Simulation summary

compound, symmetry, method, computed energy gap [eV], expt.
Sn-In compound SnIn, Fd-3m, PBEsol, 0.00, "SnIn (phase not stated): band gap = 0 eV (a metal, no gap)"